{"formula": "Ga-Zn-O in the amorphous phase (Ga:Zn at. ratio 2:1)", "case": "O atom (bonded to 2 Ga and 1 Zn; 3.45 Å from the defect) at an O vacancy holding two H (charge +2; as one H on metal and a hydroxyl; the missing O was bonded to 2 Ga and 1 Zn; nearest metals Zn at 1.7 Å, Ga at 1.8 Å, Ga at 3.1 Å, Ga at 3.3 Å and Ga at 3.3 Å)", "xc": "DFT (r2SCAN)", "remark": "not checked against measurements; a learned potential made the glass; includes a lasting rearrangement of the glass; without the cell's charged background, about 0.2 eV higher per unit of positive charge; with the core hole its sign may differ", "initial-state chemical shift of the O 1s binding energy from its mean in the defect-free film [eV]": 0.29, "initial-state contribution to the O 1s binding energy shift, referenced to the same atom with no defect present [eV]": 0.03}
{"formula": "In-Zn-O in the amorphous phase (In:Zn at. ratio 2:1)", "case": "O atom (bonded to 3 In; 3.54 Å from the defect) at interstitial H (charge +1; as a hydroxyl; nearest metals In at 2.6 Å, In at 2.6 Å, In at 2.9 Å, In at 3.4 Å and In at 3.5 Å)", "xc": "DFT (r2SCAN)", "remark": "not checked against measurements; a learned potential made the glass; without the cell's charged background, about 0.2 eV higher per unit of positive charge; with the core hole its sign may differ", "initial-state chemical shift of the O 1s binding energy from its mean in the defect-free film [eV]": -0.48, "initial-state contribution to the O 1s binding energy shift, referenced to the same atom with no defect present [eV]": 0.31}
{"formula": "In-Ga-O in the amorphous phase (In:Ga at. ratio 1:5)", "case": "O atom (bonded to 1 In and 2 Ga; 2.80 Å from the defect) at interstitial H (charge -1; as H on metal; nearest metals Ga at 1.9 Å, In at 1.9 Å, Ga at 3.0 Å, Ga at 3.2 Å and Ga at 3.5 Å)", "xc": "DFT (r2SCAN)", "remark": "not checked against measurements; a learned potential made the glass; usually not the lowest form at this charge; without the cell's charged background, about 0.2 eV higher per unit of positive charge; with the core hole its sign may differ", "initial-state chemical shift of the O 1s binding energy from its mean in the defect-free film [eV]": 0.33, "initial-state contribution to the O 1s binding energy shift, referenced to the same atom with no defect present [eV]": 0.19}
{"formula": "a-In–Ga–Zn–O with cation ratio In:Ga:Zn = 10:1:1", "case": "O atom (bonded to 4 In; 2.63 Å from the defect) at interstitial H (charge +1; as a hydroxyl; nearest metals In at 2.8 Å, In at 2.9 Å, In at 2.9 Å, In at 3.0 Å and In at 3.0 Å)", "xc": "DFT (r2SCAN)", "remark": "not checked against measurements; a learned potential made the glass; includes a lasting rearrangement of the glass; without the cell's charged background, about 0.2 eV higher per unit of positive charge; with the core hole its sign may differ", "initial-state chemical shift of the O 1s binding energy from its mean in the defect-free film [eV]": 0.05, "initial-state contribution to the O 1s binding energy shift, referenced to the same atom with no defect present [eV]": -0.47}
{"formula": "In-Zn-O in the amorphous phase (In:Zn at. ratio 1:2)", "case": "O atom (bonded to 3 In and 1 Zn; 3.41 Å from the defect) at an O vacancy (charge 0; the missing O was bonded to 4 Zn; nearest metals Zn at 1.6 Å, Zn at 1.7 Å, Zn at 1.8 Å, Zn at 2.4 Å and Zn at 3.4 Å)", "xc": "DFT (r2SCAN)", "remark": "not checked against measurements; a learned potential made the glass; with the core hole its sign may differ", "initial-state chemical shift of the O 1s binding energy from its mean in the defect-free film [eV]": 0.21, "initial-state contribution to the O 1s binding energy shift, referenced to the same atom with no defect present [eV]": -0.10}
{"formula": "In-Zn-O in the amorphous phase (In:Zn at. ratio 1:3)", "case": "O atom (bonded to 4 Zn; 3.42 Å from the defect) at an O vacancy holding one H (charge -1; as H on metal; the missing O was bonded to 1 In and 3 Zn; nearest metals In at 1.5 Å, Zn at 1.8 Å, Zn at 1.9 Å, Zn at 2.2 Å and In at 3.3 Å)", "xc": "DFT (r2SCAN)", "remark": "not checked against measurements; a learned potential made the glass; it may ionize in a larger cell; metals trap two of the electrons, and in HSE06 such forms are almost never as stable as charge +1; without the cell's charged background, about 0.2 eV higher per unit of positive charge; with the core hole its sign may differ", "initial-state chemical shift of the O 1s binding energy from its mean in the defect-free film [eV]": -0.22, "initial-state contribution to the O 1s binding energy shift, referenced to the same atom with no defect present [eV]": -0.06}
{"formula": "amorphous In-Ga-Zn oxide (In:Ga:Zn = 1:3:6)", "case": "O atom (neighbours Ga at 1.81 Å (which has 4 O), Zn at 1.96 Å (5 O), In at 2.11 Å (6 O)), defect-free, quenched sample 6", "xc": "DFT (r2SCAN)", "remark": "not checked against measurements; a learned potential made the glass", "initial-state chemical shift of the O 1s binding energy from its mean in the defect-free film [eV]": -0.38}
{"formula": "a-In–Ga–Zn–O with cation ratio In:Ga:Zn = 3:1:2", "case": "O atom (bonded to 1 In, 1 Ga and 2 Zn; to 1 In, 1 Ga and 1 Zn without the defect; 3.52 Å from the defect) at an O vacancy (charge 0; the missing O was bonded to 4 In; nearest metals In at 2.0 Å, In at 2.1 Å, In at 2.2 Å, In at 2.6 Å and Ga at 3.5 Å)", "xc": "DFT (r2SCAN)", "remark": "not checked against measurements; a learned potential made the glass; includes a lasting rearrangement of the glass; with the core hole its sign may differ", "initial-state chemical shift of the O 1s binding energy from its mean in the defect-free film [eV]": 0.12, "initial-state contribution to the O 1s binding energy shift, referenced to the same atom with no defect present [eV]": 0.41}
{"formula": "a-In–Ga–Zn–O with cation ratio In:Ga:Zn = 1:1:2", "case": "O atom (bonded to 1 In, 1 Ga and 2 Zn; 2.70 Å from the defect) at an O vacancy (charge +2; the missing O was bonded to 2 In, 1 Ga and 1 Zn; nearest metals In at 2.3 Å, Zn at 2.5 Å, Ga at 2.8 Å, In at 2.8 Å and Ga at 3.0 Å)", "xc": "DFT (r2SCAN)", "remark": "not checked against measurements; a learned potential made the glass; without the cell's charged background, about 0.2 eV higher per unit of positive charge; with the core hole its sign may differ", "initial-state chemical shift of the O 1s binding energy from its mean in the defect-free film [eV]": 0.86, "initial-state contribution to the O 1s binding energy shift, referenced to the same atom with no defect present [eV]": 0.48}
{"formula": "a-InGaZnO4 model prepared by cooling at 3 K/ps", "case": "O atom (bonded to 3 In and 1 Zn; 3.99 Å from the defect) at an O vacancy with one H 2.4 Å away (charge -1; as H on metal; the missing O was bonded to 2 Ga and 1 Zn; the metals nearest to the vacant site are Zn at 1.4 Å, Ga at 1.4 Å, Ga at 2.0 Å, Zn at 3.4 Å and Zn at 3.7 Å)", "xc": "DFT (r2SCAN)", "remark": "not checked against measurements; a learned potential made the glass; it may ionize in a larger cell; metals trap two of the electrons, and in HSE06 such forms are almost never as stable as charge +1; without the cell's charged background, about 0.2 eV higher per unit of positive charge; with the core hole its sign may differ", "initial-state chemical shift of the O 1s binding energy from its mean in the defect-free film [eV]": 0.30, "initial-state contribution to the O 1s binding energy shift, referenced to the same atom with no defect present [eV]": -0.05}
{"formula": "a-In–Ga–Zn–O with cation ratio In:Ga:Zn = 3:2:1", "case": "O atom (bonded to 1 In and 2 Ga; 2.97 Å from the defect) at an O vacancy holding one H (charge -1; as H on metal; the missing O was bonded to 1 In, 1 Ga and 1 Zn; nearest metals In at 1.7 Å, Ga at 1.8 Å, Ga at 2.7 Å, Ga at 3.1 Å and In at 3.7 Å)", "xc": "DFT (r2SCAN)", "remark": "not checked against measurements; a learned potential made the glass; metals trap two of the electrons, and in HSE06 such forms are almost never as stable as charge +1; includes a lasting rearrangement of the glass; without the cell's charged background, about 0.2 eV higher per unit of positive charge; with the core hole its sign may differ", "initial-state chemical shift of the O 1s binding energy from its mean in the defect-free film [eV]": 0.17, "initial-state contribution to the O 1s binding energy shift, referenced to the same atom with no defect present [eV]": 0.26}
{"formula": "Ga-Zn-O in the amorphous phase (Ga:Zn at. ratio 5:1)", "case": "O atom (bonded to 2 Ga and 2 Zn; to 2 Ga and 1 Zn without the defect; 2.42 Å from the defect) at an O vacancy with one H 2.8 Å away (charge -1; as H on metal; the missing O was bonded to 3 Ga; the metals nearest to the vacant site are Ga at 1.5 Å, Ga at 1.6 Å, Ga at 2.3 Å, Ga at 2.9 Å and Ga at 3.1 Å)", "xc": "DFT (r2SCAN)", "remark": "not checked against measurements; a learned potential made the glass; metals trap two of the electrons; without the cell's charged background, about 0.2 eV higher per unit of positive charge; with the core hole its sign may differ", "initial-state chemical shift of the O 1s binding energy from its mean in the defect-free film [eV]": -0.43, "initial-state contribution to the O 1s binding energy shift, referenced to the same atom with no defect present [eV]": -0.15}
{"formula": "amorphous In-Ga-Zn oxide (In:Ga:Zn = 4:1:1)", "case": "O atom (bonded to 2 Ga and 1 Zn; 3.42 Å from the defect) at an O vacancy holding one H (charge +1; as H on metal; the missing O was bonded to 2 In, 1 Ga and 1 Zn; nearest metals Ga at 1.6 Å, Zn at 2.1 Å, In at 2.4 Å, In at 2.5 Å and Ga at 3.2 Å)", "xc": "DFT (r2SCAN)", "remark": "not checked against measurements; a learned potential made the glass; without the cell's charged background, about 0.2 eV higher per unit of positive charge; with the core hole its sign may differ", "initial-state chemical shift of the O 1s binding energy from its mean in the defect-free film [eV]": 0.34, "initial-state contribution to the O 1s binding energy shift, referenced to the same atom with no defect present [eV]": 0.00}
{"formula": "a-In–Ga–Zn–O with cation ratio In:Ga:Zn = 1:4:1", "case": "O atom (bonded to 1 In, 1 Ga and 1 Zn; 3.74 Å from the defect) at an O vacancy holding one H (charge +1; as H on metal; the missing O was bonded to 3 Ga; nearest metals Ga at 1.7 Å, Ga at 1.9 Å, Ga at 2.4 Å, Ga at 3.6 Å and Ga at 3.8 Å)", "xc": "DFT (r2SCAN)", "remark": "not checked against measurements; a learned potential made the glass; without the cell's charged background, about 0.2 eV higher per unit of positive charge; with the core hole its sign may differ", "initial-state chemical shift of the O 1s binding energy from its mean in the defect-free film [eV]": -1.02, "initial-state contribution to the O 1s binding energy shift, referenced to the same atom with no defect present [eV]": 0.09}
{"formula": "amorphous In-Ga oxide (In:Ga = 3:1)", "case": "O atom (bonded to 3 In; 2.67 Å from the defect) at interstitial H (charge +1; as a hydroxyl; nearest metals In at 2.6 Å, Ga at 2.6 Å, Ga at 2.7 Å, In at 2.9 Å and In at 2.9 Å)", "xc": "DFT (r2SCAN)", "remark": "not checked against measurements; a learned potential made the glass; without the cell's charged background, about 0.2 eV higher per unit of positive charge; with the core hole its sign may differ", "initial-state chemical shift of the O 1s binding energy from its mean in the defect-free film [eV]": -0.40, "initial-state contribution to the O 1s binding energy shift, referenced to the same atom with no defect present [eV]": 0.09}
{"formula": "Ga-Zn-O in the amorphous phase (Ga:Zn at. ratio 1:1)", "case": "O atom (bonded to 2 Ga and 2 Zn; 2.74 Å from the defect) at an O vacancy holding two H (charge 0; as two H on metals; the missing O was bonded to 2 Ga and 1 Zn; nearest metals Ga at 1.8 Å, Ga at 2.1 Å, Zn at 2.1 Å, Ga at 3.5 Å and Zn at 3.7 Å)", "xc": "DFT (r2SCAN)", "remark": "not checked against measurements; a learned potential made the glass; with the core hole its sign may differ", "initial-state chemical shift of the O 1s binding energy from its mean in the defect-free film [eV]": 0.01, "initial-state contribution to the O 1s binding energy shift, referenced to the same atom with no defect present [eV]": -0.03}